Q: What does HSE06@PBE give for a 2D form of Sn4S5Se3 (+4.8% biaxial strain in its plane)?
A: The calculated smallest valence-to-conduction band gap at the same k-point is 1.949 eV.